Compound	Symmetry	System	Theory	Remark	Result
Ru₄Ni₃	-	thin film exposing the (100) face, about 8 Å thick ({221} on the underlying cubic axes), with Fe for the outermost Ru	hybrid DFT (HSE06)	-	density of states within about 0.2 eV of the Fermi energy 0.471 states/eV per atom; spin polarization ratio near the Fermi energy -15.44 %; highest spin magnetic moment among all atomic sites 3.377 Bohr magnetons
PtZn₃(100)	#139	9.3 Å film	DFT (r2SCAN)	-	density of states within about 0.2 eV of the Fermi energy 0.261 states/eV per atom
La₆BiSe₅(010)	#12	19.5 Å film	hybrid DFT (HSE06)	-	density of states within about 0.2 eV of the Fermi energy 0.407 states/eV per atom
Ti₃MoC₃N	#160	-	DFT (r2SCAN)	-	density of states within about 0.2 eV of the Fermi energy 0.364 states/eV per atom
PtNi₄Cu₄(100)	#139	3.8 Å film	DFT (r2SCAN)	-	density of states within about 0.2 eV of the Fermi energy 0.615 states/eV per atom; highest spin magnetic moment among all atomic sites 0.881 Bohr magnetons
Cr3Si4	I4/mmm	(110) surface, 6.4 Å film	DFT (LDA)	-	density of states within about 0.2 eV of the Fermi energy 0.587 states/eV per atom
Ti₂Ta	#191	-	MGGAC	-	density of states within about 0.2 eV of the Fermi energy 1.165 states/eV per atom; ⟨vF⟩ 2.956 10⁵ m/s
ZrSnS2Te2	Pm	-	DFT (r2SCAN)	-	density of states within about 0.2 eV of the Fermi energy 0.256 states/eV per atom
YGeS(100)	#139	3.7 Å film	vdW-DF3-opt2	-	density of states within about 0.2 eV of the Fermi energy 0.729 states/eV per atom
Th₂Ge	-	thin film exposing the (101) face, about 12 Å thick, with Zn for the outermost Ge	hybrid DFT (HSE06)	-	density of states within about 0.2 eV of the Fermi energy 0.857 states/eV per atom
Ir₂ZnAl(110)	#225	10.6 Å film	r2SCAN+SOC	doubtful	density of states within about 0.2 eV of the Fermi energy 0.487 states/eV per atom
Zr₄AuAg	#123	-	r2SCAN+rVV10+SOC	-	density of states within about 0.2 eV of the Fermi energy 0.473 states/eV per atom
Ag4CuIn3	P3m1	-	DFT (r2SCAN)	-	density of states within about 0.2 eV of the Fermi energy 0.308 states/eV per atom
Ni₇GaAs₂	#139	-	r2SCAN+rVV10	-	density of states within about 0.2 eV of the Fermi energy 0.436 states/eV per atom
Pt₄Pd₄Bi(100)	#139	8.5 Å film	DFT (r2SCAN)	doubtful: the average over energy may be far from the value at the Fermi level itself, and can even change the other way	density of states within about 0.2 eV of the Fermi energy 1.024 states/eV per atom
Zr2Ru3PdSi3	Amm2	(010) surface, 5.4 Å film	DFT (r2SCAN)	-	density of states within about 0.2 eV of the Fermi energy 0.733 states/eV per atom
MgTaRu₂(110)	#225	4.4 Å film	DFT (r2SCAN)	-	density of states within about 0.2 eV of the Fermi energy 1.270 states/eV per atom
IrCoGe₄(101)	#123	6.6 Å film	DFT (r2SCAN)	-	density of states within about 0.2 eV of the Fermi energy 0.519 states/eV per atom
Zr₂TiRh₃(001)	#71	21.9 Å film	DFT (LDA)	-	density of states within about 0.2 eV of the Fermi energy 0.568 states/eV per atom
MoAl	#129	-	r2SCAN+SOC	-	density of states within about 0.2 eV of the Fermi energy 0.441 states/eV per atom; ⟨vF⟩ 4.581 10⁵ m/s
Mg4Pt2InAl	P-6m2	(11-20) surface, 11.2 Å film	HSEsol	-	density of states within about 0.2 eV of the Fermi energy 0.404 states/eV per atom
Pd₃Au₃Ga₂(10-10)	#189	18.3 Å film	hybrid DFT (HSE06)	-	density of states within about 0.2 eV of the Fermi energy 0.301 states/eV per atom
La₃Co(001)	#62	16.2 Å film	DFT (PBEsol)	-	density of states within about 0.2 eV of the Fermi energy 1.184 states/eV per atom
La₂Pt₃PdSn₂(11-20)	#156	9.2 Å film	DFT (r2SCAN)	-	density of states within about 0.2 eV of the Fermi energy 0.577 states/eV per atom
Pt2B	P63/mmc	-	hybrid DFT (HSE06)	-	density of states within about 0.2 eV of the Fermi energy 0.479 states/eV per atom
W₂Al	-	thin film exposing the (11-20) face, about 13 Å thick ({110} on the underlying cubic axes), with Pt for the outermost Al	WC	-	density of states within about 0.2 eV of the Fermi energy 0.732 states/eV per atom
CoGa2	Cmcm	(001) surface, 6.9 Å film	hybrid DFT (HSE06)	-	density of states within about 0.2 eV of the Fermi energy 0.484 states/eV per atom
Sr₅MgIn₄(110)	#123	11.4 Å film	r2SCAN+D4	doubtful	density of states within about 0.2 eV of the Fermi energy 0.621 states/eV per atom
HfTi₂Si₂	#127	-	HSE12s	-	density of states within about 0.2 eV of the Fermi energy 0.590 states/eV per atom
GdCuGe(11-20)	#194	6.3 Å film	DFT (PBEsol)	-	density of states within about 0.2 eV of the Fermi energy 0.827 states/eV per atom; spin polarization ratio near the Fermi energy 5.27 %; highest spin magnetic moment among all atomic sites 7.049 Bohr magnetons
Cu5In	P-62m	(10-10) surface, 11.9 Å film	DFT (LDA)	doubtful	density of states within about 0.2 eV of the Fermi energy 0.413 states/eV per atom
MnSi₂(001)	#139	11.0 Å film	DFT (LDA)	-	density of states within about 0.2 eV of the Fermi energy 0.651 states/eV per atom; spin polarization ratio near the Fermi energy 29.01 %; highest spin magnetic moment among all atomic sites 0.819 Bohr magnetons; MCA energy (positive for easy-axis anisotropy) 0.003 meV per atom; areal magnetocrystalline anisotropy energy density of the film (easy axis positive) 0.042 mJ/m²; orbital magnetic moment of the most magnetic element 0.003 Bohr magnetons